First-principles data

Interstitial Pt (Pt(i)) in 4H-SiC in P63mc (4H, neutral charge state) was studied in r2SCAN, where its Pt–C distance to the 2 nearest C neighbors equals 2.00 Å, its longitudinal force constant ΦL(Pt–C) for the 2 C atoms nearest to Pt equals 19.7 eV/Å², its nearest-neighbor Pt–Si distance equals 2.12 Å, its k_stretch(Pt–Si) for the nearest Si equals 23.6 eV/Å², its Pt–C distance (3rd nearest C atom) equals 2.22 Å and its Pt–C bond-stretching force constant k (3rd closest C atom) equals 7.7 eV/Å².